Zr6FeBi2 (P31m), Sn substituting for Bi, 1 in 6 by OFR2 (remark: doubtful: the cells may differ in a second way, such as a distortion that only some of them made, so their differences needn't come from the stated change) -> density of states within about 0.4 eV of the Fermi level 0.951 states/eV per atom
Sc2InSe (R-3m) by OFR2 -> density of states within about 0.4 eV of the Fermi level 0.506 states/eV per atom
Al4W (P1) by HISS -> density of states within about 0.4 eV of the Fermi level 0.232 states/eV per atom
In4Zn3La2Mg (C222), Ag_In (site 2 of 3), on 1 of 12 sublattice sites by r2SCAN+rVV10+SOC -> density of states within about 0.4 eV of the Fermi level 0.346 states/eV per atom
WMo2Ru5 (Fmm2), neutral Ru-on-Mo antisite, 32-atom cell by GAM -> density of states within about 0.4 eV of the Fermi level 0.874 states/eV per atom
Ta2Ru (Cmcm), neutral Ru vacancy, 36-atom cell by r2SCAN -> density of states within about 0.4 eV of the Fermi level 0.663 states/eV per atom
AlNiPdHf (P-3m1), neutral Pd_Hf, supercell of 32 atoms by HISS -> density of states within about 0.4 eV of the Fermi level 0.396 states/eV per atom
ZnCuHfMg (F-43m), neutral Hf_Cu, supercell of 32 atoms by LDA -> density of states within about 0.4 eV of the Fermi level 0.459 states/eV per atom
Al4AgTi3 (P2/m), W_Ti (next to 8 Al and 4 Ti), with 8.33% tungsten by r2SCAN+SOC -> density of states within about 0.4 eV of the Fermi level 0.625 states/eV per atom
GaZn2AlNi3 (C2/m) by vdW-DF3-opt1 -> density of states within about 0.4 eV of the Fermi level 0.472 states/eV per atom
Ir5Pd (P4/mmm) by BEEF-vdW -> density of states within about 0.4 eV of the Fermi level 1.114 states/eV per atom
SnAuCd (F-43m) by revTPSS -> density of states within about 0.4 eV of the Fermi level 0.331 states/eV per atom